DFT results

Crystal  Symmetry  Case  Functional  Minimum optical phonon frequency ω_min at the Γ point (imaginary modes negative) [cm⁻¹]
monoclinic TaMo2N  C2/m  same cell size and shape as TaV2N  MACE-MPA-0 (machine-learned potential)  143.2